Calculations on tetragonal ordered W₀.₅Mo₀.₅Pd₂(110) surface [No. 123] (7.7 Å slab) with HSE06 yield a near-Fermi-level density of states (DOS, window half-width ≈ 0.2 eV) of 0.510 states/eV per atom. Calculations on the (11-20) surface of BaPtZnIn [R3m] (6.7 Å film) with r2SCAN yield a near-Fermi-level density of states (DOS, window half-width ≈ 0.2 eV) of 0.421 states/eV per atom. With PBEsol, we obtain for monoclinic Sr₅N₂S₂ [No. 12] an average volume per atom of 24.4 Å^3/atom. Calculations on an Au-on-Cu substitution in hexagonal CuZr₅Sb₃ [No. 193] (sublattice concentration 1/4) with PBEsol yield a substitution energy of -0.46 eV. With SevenNet-l3i5+D3(BJ) (machine-learned potential), we obtain for a neutral O vacancy (site 2 of 4) in TaNbO4 [I41] (24-atom cell, from the pure elements) an energy of formation of 5.47 eV. With HISS, we obtain for monoclinic C2S(010) surface [No. 15] (11.0 Å slab) a calculated bandgap of 5.97 eV. With r2SCAN+rVV10, we obtain for monoclinic WOBr₂I₂ [No. 12] a near-Fermi-level density of states (DOS, window half-width ≈ 0.4 eV) of 0.216 states/eV per atom. Calculations on a neutral Mo-on-Nb antisite (next to 6 Se) in NbMoSSe3 [Pmm2] (24-atom cell, from the pure elements) with rVV10 yield an energy of formation of 0.54 eV.